First-principles data

MgCa₃PAsI₂ [Pm]
functional: HSE06
excess enthalpy over a mechanical mixture of P2/m Ca₄PAsI₂ and P2/m Mg₄PAsI₂: -20.26 meV per atom
mh* (harmonic average over directions): 0.585 mₑ
G_Hill: 19.04 GPa
modulus of elasticity (Hill average): 47.35 GPa
highest zone-center phonon frequency of the computed cell: 301.3 cm⁻¹
polycrystalline Poisson's ratio ν (Hill average): 0.243